| crystal | system | theory | remark | energy of the activated complex relative to the reactant in the gas phase [eV] |
|---|---|---|---|---|
| H transfer to the surface, Mo((CH3)3CN)2(N(CH3)2)2* → Mo((CH3)3CN)2(CH3NCH2)(N(CH3)2)* + H*, on the (321) surface of molybdenum carrying 9.0 preadsorbed NH per nm² | A = 1.67 nm² | r2SCAN+rVV10//rev-vdW-DF2 | the same calculation in rev-vdW-DF2 missed its lab check on clean surfaces' barriers; the layer rearranges into a higher form than its reference, and a lower one may exist; the search may have missed a lower arrangement of the layer; any barrier to entering the layer is left out | -1.66 |
| reaction Ru(chd)(CO)3* → Ru(chd)(CO)2* + CO* on Ru(10-15) precovered with 5.9 O per nm² | 1.69 nm² cell, chd: 1,3-cyclohexadiene | RPBE//rev-vdW-DF2 | the layer rearranges into a higher form than its reference, and a lower one may exist; the search may have missed a lower arrangement of the layer; the top lies below the separated reactants or products | 0.19 |